DFT results

RPBE on rescaled r2SCAN geometries predicts that a free-standing 0.76 nm thick (10-10) film of TaN (P-6m2) (6 atomic layers, unlike faces with the top one Ta-terminated, 300 K, current along [0001]) (remark: not checked against measurements) has a G_ball/W of 4.18 G₀/nm, a ballistic Landauer conductance per cross-sectional area G/A of 0.421 ×10¹⁵ S/m², an area-normalized ballistic conductance relative to bulk of 15.1 and a σ/σ_bulk in the constant relaxation time approximation with τ = τ_bulk of 16.5.
RPBE on rescaled r2SCAN geometries predicts that an isolated 3.11 nm thick (111) slab of nickel disilicide (Fm-3m) (30 atomic layers thick, terminated on each side by Si 0.78 Å above the next Ni plane before relaxation, current in the [10-1] direction at 300 K) (remark: not checked against measurements) has a width-normalised ballistic conductance for a chemical potential shift of -0.2 eV of 18.5 G₀/nm, a width-normalised ballistic conductance for a chemical potential shift of -0.1 eV of 20.0 G₀/nm, a width-normalised ballistic conductance for a chemical potential shift of +0.1 eV of 20.6 G₀/nm and a width-normalised ballistic conductance for a chemical potential shift of +0.2 eV of 23.2 G₀/nm.
RPBE on rescaled r2SCAN geometries gives an isolated 1.24 nm thick (110) slab of cobalt monosilicide (P2₁3) (T = 300 K, J ∥ [1-10], thickness 24 atomic layers, Si outermost on both faces, cuts 0.58 Å above the Co/Si layer beneath) (remark: not checked against measurements; functionals differ widely on its moments) a width-normalised ballistic conductance for a chemical potential shift of -0.2 eV of 4.27 G₀/nm, a width-normalised ballistic conductance for a chemical potential shift of -0.1 eV of 4.08 G₀/nm, a width-normalised ballistic conductance for a chemical potential shift of +0.1 eV of 3.28 G₀/nm and a width-normalised ballistic conductance for a chemical potential shift of +0.2 eV of 3.76 G₀/nm.
DFT (r2SCAN) predicts that a free-standing 1.23 nm thick (111) film of CoSi2 (Fm-3m) (12 atomic layers, both faces Si-terminated and cut 0.77 Å above the next Co layer, with 8.2 Cl atoms/nm² adsorbed in an ordered layer on the top face, 300 K, current along [1-21]) (remark: not checked against measurements) has a G_ball/W of 10.9 G₀/nm, a ballistic Landauer conductance per cross-sectional area G/A of 0.690 ×10¹⁵ S/m², an area-normalized ballistic conductance relative to bulk of 0.850, a σ/σ_bulk in the constant relaxation time approximation with τ = τ_bulk of 0.664 and a fraction of the adsorbate-free film's ballistic conductance along the same lattice direction of 0.811.
PBEsol on rescaled r2SCAN geometries gives an isolated 0.69 nm thick (100) slab of niobium monoarsenide (I4₁md) (4 atomic layers thick, top surface covered by an ordered hydrogen overlayer at 2.4 atoms nm⁻², T = 300 K, current ∥ [010]) (remark: not checked against measurements; a slightly lower magnetic state may exist) a G_ball/W of 3.46 G₀/nm, a ballistic Landauer conductance per cross-sectional area G/A of 0.389 ×10¹⁵ S/m², an area-normalized ballistic conductance relative to bulk of 7.17 and a σ/σ_bulk in the constant relaxation time approximation with τ = τ_bulk of 3.27.
PBEsol + non-self-consistent spin-orbit coupling on rescaled r2SCAN geometries predicts that an isolated 0.8 nm thick (0001) slab of molybdenum monophosphide (P-6m2) (5 atomic layers, Mo-terminated on both sides, ordered O adlayer of 5.5 atoms/nm² on the top surface, T = 300 K, transport along [1-100]) (remark: not checked against measurements) has a G_ball/W of 6.73 G₀/nm, a ballistic Landauer conductance per cross-sectional area G/A of 0.661 ×10¹⁵ S/m², an area-normalized ballistic conductance relative to bulk of 1.07 and a σ/σ_bulk in the constant relaxation time approximation with τ = τ_bulk of 0.476.
RPBE on rescaled r2SCAN geometries predicts that an isolated 2.95 nm thick (110) slab of ruthenium monoaluminide (Pm-3m) (14 atomic layers thick, top surface covered by an ordered hydrogen overlayer at 7.9 atoms nm⁻², T = 300 K, current ∥ [1-10]) (remark: not checked against measurements; a slightly lower magnetic state may exist) has a G_ball/W of 32.0 G₀/nm, a ballistic Landauer conductance per cross-sectional area G/A of 0.831 ×10¹⁵ S/m², an area-normalized ballistic conductance relative to bulk of 0.626 and a σ/σ_bulk in the constant relaxation time approximation with τ = τ_bulk of 0.538.
PBEsol on rescaled r2SCAN geometries predicts that a free-standing 0.21 nm thick (111) film of Cu (Fm-3m) (1 atomic layer, 300 K, current along [1-21]) (remark: not checked against measurements) has a G_ball/W of 3.28 G₀/nm, a ballistic Landauer conductance per cross-sectional area G/A of 1.23 ×10¹⁵ S/m², an area-normalized ballistic conductance relative to bulk of 1.09 and a σ/σ_bulk in the constant relaxation time approximation with τ = τ_bulk of 1.29.
RPBE on rescaled r2SCAN geometries predicts that an isolated 0.72 nm thick (100) slab of nickel monoaluminide (Pm-3m) (5 atomic layers, Al-terminated on both sides, ordered N adlayer of 6.1 atoms/nm² on the top surface, T = 300 K, transport along [011]) (remark: not checked against measurements) has a width-normalised ballistic conductance for a chemical potential shift of -0.2 eV of 7.90 G₀/nm, a width-normalised ballistic conductance for a chemical potential shift of -0.1 eV of 7.42 G₀/nm, a width-normalised ballistic conductance for a chemical potential shift of +0.1 eV of 7.83 G₀/nm and a width-normalised ballistic conductance for a chemical potential shift of +0.2 eV of 7.54 G₀/nm.
DFT (r2SCAN) predicts that an isolated 1.91 nm thick (111) slab of gold (Fm-3m) (8-layer slab at 300 K, current in the [1-21] direction) (remark: not checked against measurements) has a width-normalised ballistic conductance for a chemical potential shift of -0.2 eV of 20.1 G₀/nm, a width-normalised ballistic conductance for a chemical potential shift of -0.1 eV of 20.2 G₀/nm, a width-normalised ballistic conductance for a chemical potential shift of +0.1 eV of 21.1 G₀/nm and a width-normalised ballistic conductance for a chemical potential shift of +0.2 eV of 21.3 G₀/nm.
RPBE on rescaled r2SCAN geometries predicts that an isolated 0.63 nm thick (110) slab of rhodium aluminide (Pm-3m) (3 atomic layers thick, top surface covered by an ordered chlorine overlayer at 8 atoms nm⁻², T = 300 K, current ∥ [001]) (remark: not checked against measurements; the adsorbed atoms are so close that they probably repel and overlap) has a G_ball/W of 5.57 G₀/nm, a ballistic Landauer conductance per cross-sectional area G/A of 0.674 ×10¹⁵ S/m², an area-normalized ballistic conductance relative to bulk of 1.41, a σ/σ_bulk in the constant relaxation time approximation with τ = τ_bulk of 1.07 and a fraction of the adsorbate-free film's ballistic conductance along the same lattice direction of 0.848.
DFT (r2SCAN) predicts that an isolated 1.12 nm thick (111) slab of IrAl (Pm-3m) (conduction along [10-1] at 300 K, 13 layers of atoms, each face ending in aluminum) (remark: not checked against measurements) has a width-normalised ballistic conductance for a chemical potential shift of -0.2 eV of 9.80 G₀/nm, a width-normalised ballistic conductance for a chemical potential shift of -0.1 eV of 9.06 G₀/nm, a width-normalised ballistic conductance for a chemical potential shift of +0.1 eV of 6.94 G₀/nm and a width-normalised ballistic conductance for a chemical potential shift of +0.2 eV of 7.22 G₀/nm.
DFT (r2SCAN) gives a free-standing 0.86 nm thick (0001) film of Os (P63/mmc) (4 atomic layers, 300 K, current along [1-100]) (remark: not checked against measurements) a width-normalised ballistic conductance for a chemical potential shift of -0.2 eV of 16.9 G₀/nm, a width-normalised ballistic conductance for a chemical potential shift of -0.1 eV of 16.1 G₀/nm, a width-normalised ballistic conductance for a chemical potential shift of +0.1 eV of 16.3 G₀/nm and a width-normalised ballistic conductance for a chemical potential shift of +0.2 eV of 17.9 G₀/nm.
DFT (r2SCAN) predicts that an isolated 2.31 nm thick (100) slab of iridium (Fm-3m) (12-layer slab at 300 K, current in the [001] direction) (remark: not checked against measurements) has a width-normalised ballistic conductance for a chemical potential shift of -0.2 eV of 48.9 G₀/nm, a width-normalised ballistic conductance for a chemical potential shift of -0.1 eV of 47.8 G₀/nm, a width-normalised ballistic conductance for a chemical potential shift of +0.1 eV of 50.6 G₀/nm and a width-normalised ballistic conductance for a chemical potential shift of +0.2 eV of 51.3 G₀/nm.
RPBE on rescaled PBEsol geometries gives a free-standing 0.69 nm thick (100) film of Co (Fm-3m) (4 atomic layers, 300 K, current along [011]) (remark: not checked against measurements; a lower magnetic state may have been missed) a width-normalised ballistic conductance for a chemical potential shift of -0.2 eV of 12.8 G₀/nm, a width-normalised ballistic conductance for a chemical potential shift of -0.1 eV of 13.5 G₀/nm, a width-normalised ballistic conductance for a chemical potential shift of +0.1 eV of 13.7 G₀/nm and a width-normalised ballistic conductance for a chemical potential shift of +0.2 eV of 14.1 G₀/nm.
DFT (r2SCAN) gives an isolated 0.71 nm thick (111) slab of metallic silver (Fm-3m) (3-layer slab at 300 K, current in the [1-21] direction) (remark: not checked against measurements) a width-normalised ballistic conductance for a chemical potential shift of -0.2 eV of 7.78 G₀/nm, a width-normalised ballistic conductance for a chemical potential shift of -0.1 eV of 8.19 G₀/nm, a width-normalised ballistic conductance for a chemical potential shift of +0.1 eV of 8.45 G₀/nm and a width-normalised ballistic conductance for a chemical potential shift of +0.2 eV of 8.30 G₀/nm.
PBEsol + non-self-consistent spin-orbit coupling on rescaled r2SCAN geometries predicts that an isolated 0.63 nm thick (001) slab of iridium monosilicide (Pnma) (8 atomic layers thick, terminated on each side by Si 0.89 Å above the next Ir plane before relaxation, current in the [010] direction at 300 K) (remark: not checked against measurements; very sensitive to the Fermi level) has a width-normalised ballistic conductance for a chemical potential shift of -0.2 eV of 4.89 G₀/nm, a width-normalised ballistic conductance for a chemical potential shift of -0.1 eV of 4.36 G₀/nm, a width-normalised ballistic conductance for a chemical potential shift of +0.1 eV of 4.46 G₀/nm and a width-normalised ballistic conductance for a chemical potential shift of +0.2 eV of 5.33 G₀/nm.
PBEsol on rescaled r2SCAN geometries predicts that an isolated 0.89 nm thick (110) slab of molybdenum (Im-3m) (4-layer slab at 300 K, current in the [001] direction) (remark: not checked against measurements) has a width-normalised ballistic conductance for a chemical potential shift of -0.2 eV of 18.8 G₀/nm, a width-normalised ballistic conductance for a chemical potential shift of -0.1 eV of 19.5 G₀/nm, a width-normalised ballistic conductance for a chemical potential shift of +0.1 eV of 21.4 G₀/nm and a width-normalised ballistic conductance for a chemical potential shift of +0.2 eV of 22.3 G₀/nm.
DFT (r2SCAN) predicts that an isolated 0.91 nm thick (110) slab of tungsten silicide (I4/mmm) (4-layer slab at 300 K, current in the [1-1-1] direction) (remark: not checked against measurements) has a G_ball/W of 6.68 G₀/nm, a ballistic Landauer conductance per cross-sectional area G/A of 0.569 ×10¹⁵ S/m², an area-normalized ballistic conductance relative to bulk of 3.74 and a σ/σ_bulk in the constant relaxation time approximation with τ = τ_bulk of 1.96.
RPBE on rescaled r2SCAN geometries gives a free-standing 3.03 nm thick (110) film of Al3Sc (Pm-3m) (21 atomic layers, both faces Al-terminated, 300 K, current along [1-10]) (remark: not checked against measurements) a G_ball/W of 17.9 G₀/nm, a ballistic Landauer conductance per cross-sectional area G/A of 0.451 ×10¹⁵ S/m², an area-normalized ballistic conductance relative to bulk of 0.804 and a σ/σ_bulk in the constant relaxation time approximation with τ = τ_bulk of 0.575.
PBEsol on rescaled r2SCAN geometries predicts that an isolated 2.92 nm thick (110) slab of wolfram (Im-3m) (13-layer slab at 300 K, current in the [1-1-1] direction) (remark: not checked against measurements) has a width-normalised ballistic conductance for a chemical potential shift of -0.2 eV of 35.2 G₀/nm, a width-normalised ballistic conductance for a chemical potential shift of -0.1 eV of 35.9 G₀/nm, a width-normalised ballistic conductance for a chemical potential shift of +0.1 eV of 41.9 G₀/nm and a width-normalised ballistic conductance for a chemical potential shift of +0.2 eV of 45.0 G₀/nm.
DFT (r2SCAN) predicts that a free-standing 1.22 nm thick (100) film of PtAl (P213) (10 atomic layers, both faces Al/Pt-terminated and cut 0.92 Å above the next Al/Pt layer, 300 K, current along the more conductive in-plane <100> axis) (remark: not checked against measurements) has a width-normalised ballistic conductance for a chemical potential shift of -0.2 eV of 4.76 G₀/nm, a width-normalised ballistic conductance for a chemical potential shift of -0.1 eV of 4.91 G₀/nm, a width-normalised ballistic conductance for a chemical potential shift of +0.1 eV of 5.23 G₀/nm and a width-normalised ballistic conductance for a chemical potential shift of +0.2 eV of 5.63 G₀/nm.
RPBE on rescaled PBEsol geometries gives a free-standing 1.2 nm thick (110) film of CoAl (Pm-3m) (6 atomic layers, with 8.9 F atoms/nm² adsorbed in an ordered layer on the top face, 300 K, current along [001]) (remark: not checked against measurements) a width-normalised ballistic conductance for a chemical potential shift of -0.2 eV of 11.7 G₀/nm, a width-normalised ballistic conductance for a chemical potential shift of -0.1 eV of 10.7 G₀/nm, a width-normalised ballistic conductance for a chemical potential shift of +0.1 eV of 7.68 G₀/nm and a width-normalised ballistic conductance for a chemical potential shift of +0.2 eV of 7.02 G₀/nm.
RPBE on rescaled r2SCAN geometries predicts that an isolated 1.84 nm thick (110) slab of copper dialuminide (I4/mcm) ([001] transport at 300 K, 17-atomic-layer slab with two Al-terminated surfaces, each cleaved 1.35 Å above the underlying Al layer, top side carrying an ordered O adlayer of 4.9 × 10¹⁴ atoms/cm²) (remark: not checked against measurements) has a G_ball/W of 14.3 G₀/nm, a ballistic Landauer conductance per cross-sectional area G/A of 0.591 ×10¹⁵ S/m², an area-normalized ballistic conductance relative to bulk of 0.524, a σ/σ_bulk in the constant relaxation time approximation with τ = τ_bulk of 0.330 and a fraction of the adsorbate-free film's ballistic conductance along the same lattice direction of 0.683.
DFT (r2SCAN) gives an isolated 1.83 nm thick (111) slab of titanium(III) nitride (Fm-3m) (conduction along [1-21] at 300 K, 15 layers of atoms, each face ending in titanium) (remark: not checked against measurements; magnetic here, unlike the bulk, perhaps spuriously) a width-normalised ballistic conductance for a chemical potential shift of -0.2 eV of 13.8 G₀/nm, a width-normalised ballistic conductance for a chemical potential shift of -0.1 eV of 14.3 G₀/nm, a width-normalised ballistic conductance for a chemical potential shift of +0.1 eV of 15.6 G₀/nm and a width-normalised ballistic conductance for a chemical potential shift of +0.2 eV of 16.7 G₀/nm.
DFT (r2SCAN) gives an isolated 0.49 nm thick (110) slab of zirconium(III) nitride (Fm-3m) (3-layer slab at 300 K, current in the [1-10] direction) (remark: not checked against measurements; magnetic here, unlike the bulk, perhaps spuriously) a width-normalised ballistic conductance for a chemical potential shift of -0.2 eV of 5.08 G₀/nm, a width-normalised ballistic conductance for a chemical potential shift of -0.1 eV of 5.44 G₀/nm, a width-normalised ballistic conductance for a chemical potential shift of +0.1 eV of 4.97 G₀/nm and a width-normalised ballistic conductance for a chemical potential shift of +0.2 eV of 5.05 G₀/nm.
RPBE on rescaled r2SCAN geometries predicts that an isolated 0.23 nm thick (10-10) slab of elemental ruthenium (P6₃/mmc) (2 atomic layers, both surfaces Ru-terminated and cleaved 0.78 Å above the next layer, T = 300 K, transport along [1-210]) (remark: not checked against measurements; the relaxation wasn't fully converged) has a width-normalised ballistic conductance for a chemical potential shift of -0.2 eV of 6.55 G₀/nm, a width-normalised ballistic conductance for a chemical potential shift of -0.1 eV of 6.68 G₀/nm, a width-normalised ballistic conductance for a chemical potential shift of +0.1 eV of 6.78 G₀/nm and a width-normalised ballistic conductance for a chemical potential shift of +0.2 eV of 6.49 G₀/nm.
DFT (r2SCAN) predicts that a free-standing 1.76 nm thick (111) film of Rh (Fm-3m) (8 atomic layers, with 8 F atoms/nm² adsorbed in an ordered layer on the top face, 300 K, current along [10-1]) (remark: not checked against measurements) has a width-normalised ballistic conductance for a chemical potential shift of -0.2 eV of 37.3 G₀/nm, a width-normalised ballistic conductance for a chemical potential shift of -0.1 eV of 36.2 G₀/nm, a width-normalised ballistic conductance for a chemical potential shift of +0.1 eV of 32.8 G₀/nm and a width-normalised ballistic conductance for a chemical potential shift of +0.2 eV of 32.7 G₀/nm.
DFT (r2SCAN) gives an isolated 0.5 nm thick (100) slab of niobium monophosphide (I4₁md) (3-layer slab at 300 K, current in the [001] direction) (remark: not checked against measurements; magnetic here, unlike the bulk, perhaps spuriously; functionals differ widely on its moments) a G_ball/W of 1.37 G₀/nm, a ballistic Landauer conductance per cross-sectional area G/A of 0.212 ×10¹⁵ S/m², an area-normalized ballistic conductance relative to bulk of 8.37, a σ/σ_bulk in the constant relaxation time approximation with τ = τ_bulk of 3.82 and a ratio of majority-spin to total ballistic conductance of 59 %.
PBEsol on rescaled r2SCAN geometries gives a free-standing 0.46 nm thick (111) film of Al (Fm-3m) (2 atomic layers, 300 K, current along [10-1]) (remark: not checked against measurements) a G_ball/W of 10.8 G₀/nm, a ballistic Landauer conductance per cross-sectional area G/A of 1.80 ×10¹⁵ S/m², an area-normalized ballistic conductance relative to bulk of 1.24 and a σ/σ_bulk in the constant relaxation time approximation with τ = τ_bulk of 1.09.
DFT (PBEsol) gives a free-standing 3.05 nm thick (110) film of Pt (Fm-3m) (22 atomic layers, 300 K, current along [001]) (remark: not checked against measurements) a G_ball/W of 68.1 G₀/nm, a ballistic Landauer conductance per cross-sectional area G/A of 1.73 ×10¹⁵ S/m², an area-normalized ballistic conductance relative to bulk of 0.792 and a σ/σ_bulk in the constant relaxation time approximation with τ = τ_bulk of 0.608.
RPBE on rescaled r2SCAN geometries predicts that an isolated 2.28 nm thick (001) slab of tantalum monophosphide (I4₁md) (thickness: 16 atomic layers, termination: asymmetric (Ta on top), temperature: 300 K, transport axis: in-plane <100> with the higher conductance) (remark: not checked against measurements; functionals differ widely on its moments) has a width-normalised ballistic conductance for a chemical potential shift of -0.2 eV of 12.7 G₀/nm, a width-normalised ballistic conductance for a chemical potential shift of -0.1 eV of 10.7 G₀/nm, a width-normalised ballistic conductance for a chemical potential shift of +0.1 eV of 7.64 G₀/nm and a width-normalised ballistic conductance for a chemical potential shift of +0.2 eV of 6.59 G₀/nm.